First-principles data

the transition state of the gas-phase protolysis RuCl4 + CH3OH → Ru(CH3O)Cl3 + HCl, singlet path by ωB97X-D3(BJ) => Ru-Cl distance (breaking bond) 2.49 Å, Ru-Cl Mayer bond order (breaking bond) 0.58, H-O distance (breaking bond) 1.23 Å, H-O Mayer bond order (breaking bond) 0.37, Ru-O distance (forming bond) 1.87 Å, Ru-O Mayer bond order (forming bond) 0.75